Calculated properties

Experimentally, unstrained Ga2O3 (corundum, R-3c) has a smallest direct gap of 5.32 eV. We ran HSE06@PBE on corundum-type Ga2O3 (+1% biaxial strain in the (0001) plane, other dimensions held) and found that its calculated smallest direct gap is 3.869 eV.
We ran PBEsol on cubic perovskite SrHfS3 and found that its formation enthalpy is -1.7 eV per atom.